Calculated properties

V_C close to the interface between nitrided SiO2 and the polar faces of 4H-SiC, 3.2 Å into the 4H-SiC from interface 2, the C face, (000-1), of 4H-SiC against nitrided SiO2, at a site bonded to 4 Si, Fermi level at the VBM of 4H-SiC, against graphite
functional: HISS
remark: one site in one model; not converged with the cell's size; not checked against measurements
E^f (q = +2): 0.79 eV

oxygen vacancy near the HfSiO4/Si(001) interface, 5.6 Å into the amorphous HfSiO4 from interface 1, the upper (001) face of Si against HfSiO4, at a site bonded to 1 Hf + 1 Si, Fermi level at the VBM of Si, against O2 molecules
functional: HISS
remark: one site in one model; not checked against measurements
E^f (q = +1): 6.13 eV
E^f (q = 0): 6.04 eV

an O vacancy near the interface of amorphous HfO2 on amorphous Al2O3, 0.1 Å into the amorphous Al2O3 from interface 1, at a site bonded to 1 Al + 2 Hf, Fermi level at the VBM of amorphous HfO2, against O2 molecules
functional: HISS
remark: one site in one model; not checked against measurements
E^f (q = 0): 7.16 eV
E^f (q = -1): 12.66 eV
E^f (q = -2): 18.93 eV

Si vacancy near the Ge/Si(001) interface with the Ge pseudomorphic, 4.8 Å into the Si from interface 1, at a site bonded to 4 Si, Fermi level at the VBM of Ge, against Si
functional: HISS
remark: one site in one model; not checked against measurements
E^f (q = 0): 4.82 eV
E^f (q = -1): 4.71 eV
E^f (q = -2): 4.87 eV

CH3C(CH)CH2 adsorbed on Al/Cu-terminated θ-CuAl2(101)
functional: RPBE//rev-vdW-DF2
remark: the same calculation in rev-vdW-DF2 missed its lab check
formation energy (reference species: CH4(g), H2(g)): 4.70 eV

V_Ge center in the near-interface region of SiO2-on-Si0.75Ge0.25(110) with Si0.75Ge0.25 strained in plane to Si, depth 2.9 Å into Si0.75Ge0.25 measured from interface 1, site with 1 Ge and 3 Si bonding partners, Fermi energy at the Si0.75Ge0.25 VBM, μ_Ge referenced to Ge
functional: HISS
remark: one site in one model; a nearby site is lower; a lower state of another sort isn't counted; not checked against measurements
E^f (q = +1): 4.12 eV

Mo_Al near the a-Al2O3/monolayer MoS2 interface, 2.9 Å into the amorphous Al2O3 from interface 1, at a site bonded to 4 O, Fermi level at the VBM of monolayer MoS2, against bcc Mo and fcc Al
functional: HISS
remark: one site in one model; a hybrid's energy for a metal is a doubtful reference; not checked against measurements
E^f (q = +3): 1.05 eV
E^f (q = +2): 0.70 eV

O_i in a-In-Ga-Zn-O (In:Ga:Zn = 2:3:1), site stable as a peroxide at charge 0, O coordinated by Ga (1.90 Å) and In (2.16 Å), its partner O by Ga (1.94 Å) and Zn (2.18 Å), with EF at the CBM and the chemical potential taken from ½O2
functional: HSE06 (relaxed in HSE06)
remark: a learned potential made the glass; not checked against measurements, and a related check on crystals missed; one site in one model; includes a lasting rearrangement of the glass
defect formation energy E^f[X^q] for q = -1: -0.14 eV
defect formation energy E^f[X^q] for q = -2: -1.87 eV

atomic O adsorbed on Mo(321) precovered with 1.2 PhEt per nm², 1.67 nm² cell, PhEt: ethylbenzene
functional: optB88-vdW//rev-vdW-DF2
remark: the same calculation in rev-vdW-DF2 missed its lab check on clean surfaces
formation energy (reference species: H2O(g), H2(g)): -2.00 eV

substitutional N on an O site near the amorphous HfO2/amorphous SiO2 interface, 0.7 Å into the amorphous HfO2 from interface 1, at a site bonded to 1 Hf + 1 Si, Fermi level at the VBM of amorphous HfO2, against N2 molecules and O2 molecules
functional: HISS
remark: one site in one model; not checked against measurements
E^f (q = +1): 3.51 eV
E^f (q = 0): 5.58 eV
E^f (q = -1): 7.81 eV

Ga_i near the amorphous SiO2/amorphous InGaZnO4 interface, model 2, 0.5 Å into the amorphous InGaZnO4 from interface 2, bonded to 5 O at charge +3, bonded to 1 In + 3 O at charge +1, Fermi level at the VBM of amorphous InGaZnO4, against α-Ga
functional: HSE06 hybrid DFT
remark: one site in one model; includes a wider rearrangement of the stack; the defect moves or rebonds away from this site; not converged with the cell's size; a hybrid's energy for a metal is a doubtful reference; not checked against measurements
E^f (q = +2): -4.43 eV

O vacancy capturing one H in amorphous In-Nb-O (In:Nb = 5:1), site-averaged, Fermi level at the conduction band minimum (n-type limit), ½O2 and ½H2 references
functional: r2SCAN meta-GGA
remark: a learned potential made the glass; not checked against measurements; single trapped electrons weren't searched, and may be lower in hybrids
defect formation energy E^f[X^q] for q = +1: 2.99 eV

interstitial O atom in the vicinity of the a-Al2O3/a-SiO2 interface, 2.7 Å inside amorphous Al2O3 from interface 1, 1×Al + 1×Si bonding in charge state 0, 3×Al in charge state -2, Fermi level at VBM(a-Al2O3), μ referenced to gas-phase O2
functional: HSE06 hybrid DFT
remark: one site in one model; the defect moves or rebonds away from this site; not checked against measurements
E^f (q = 0): 1.36 eV

a-In-Ga-O (In:Ga = 2:1) containing an Cl_i defect, site where it relaxes to chloride at q = -1, with Cl–In bonds of 2.49 and 2.86 Å, Fermi level at the CBM, referenced to ½Cl2
functional: r2SCAN meta-GGA
remark: a learned potential made the glass; not checked against measurements; one site in one model
defect formation energy E^f[X^q] for q = -1: -0.81 eV

V_C near the interface of Al2O3 on the 4H polytype of SiC, (0001) face, 1.4 Å into the 4H-SiC from interface 1, the Si face, (0001), of 4H-SiC against Al2O3, at a site bonded to 4 Si, Fermi level at the VBM of 4H-SiC, against graphite
functional: r2SCAN meta-GGA
remark: one site in one model; the defect moves or rebonds away from this site; not converged with the cell's size; not checked against measurements
E^f (q = +4): 1.91 eV
E^f (q = +3): 1.72 eV

NH2 adsorbed on Rh(100)
functional: rev-vdW-DF2
remark: this method missed its lab check
formation energy (reference species: NH3(g), H2(g)): -0.82 eV

an Al vacancy near the interface of Al2O3 on Al0.25Ga0.75N(0001), 6.0 Å into the Al0.25Ga0.75N from interface 1, the Ga face, (0001), of Al0.25Ga0.75N against Al2O3, at a site bonded to 4 N, Fermi level at the VBM of Al0.25Ga0.75N, against fcc Al
functional: HISS
remark: one site in one model; a broken-symmetry spin state; a hybrid's energy for a metal is a doubtful reference; not checked against measurements
E^f (q = +1): 8.51 eV

Zr(MeCp)2 adsorbed on Al-terminated D023-ZrAl3(110)
functional: RPBE//rev-vdW-DF2
remark: the same calculation in rev-vdW-DF2 missed its lab check
formation energy relative to Zr(s), CH4(g) and H2(g): 12.74 eV

N_O defect near the Al2O3-on-GaN(0001) interface, 1.1 Å into the amorphous Al2O3 from interface 1, the Ga face, (0001), of GaN against Al2O3, at a site bonded to 2 Al + 1 Ga, Fermi level at the VBM of GaN, against N2 molecules and O2 molecules
functional: HSE06 hybrid DFT
remark: one site in one model; not checked against measurements
E^f (q = 0): 4.62 eV
E^f (q = -1): 6.25 eV

Cl_O defect in a-Ga-Zn-O (Ga/Zn = 1/2), site-averaged, Fermi level at the conduction band minimum (n-type limit), ½Cl2 and ½O2 references
functional: r2SCAN meta-GGA
remark: a learned potential made the glass; not checked against measurements; some of its traps are shallow in r2SCAN, and may ionise in a larger cell
defect formation energy E^f[X^q] for q = -1: 2.70 eV

adsorbed cyclo-C(CH2CH3)(O)CHCHCHCH on the (100) surface of iridium
functional: r2SCAN+rVV10//rev-vdW-DF2
remark: the same calculation in rev-vdW-DF2 missed its lab check
E_form (ref. CH4(g), H2O(g), H2(g)): 5.39 eV

SiH2CH3 adsorbed on Ni/Si-terminated NiSi(111) precovered with 1.9 acac per nm², 1.54 nm² cell, acac: acetylacetonate
functional: optB88-vdW//rev-vdW-DF2
remark: the same calculation in rev-vdW-DF2 missed its lab check on clean surfaces
E_form (ref. CH4(g), SiH4(g), H2(g)): -0.55 eV

atomic N adsorbed on Si-terminated NbSi2(10-12) precovered with 5.9 N per nm², 1.53 nm² surface supercell
functional: rev-vdW-DF2
remark: this method missed its lab check on clean surfaces; the surface itself rearranges; the layer rearranges into a lower form than its reference
formation energy (reference species: NH3(g), H2(g)): 0.15 eV
shift in adsorption energy vs. the clean surface (positive if weaker): 0.55 eV

Hf(CH3O)(CH3)/HfSi(210) (Si termination, lattice parameters b < c < a)
functional: rev-vdW-DF2
remark: this method missed its lab check
ΔE_form (ref. Hf(s), CH4(g), H2O(g), H2(g)): -0.48 eV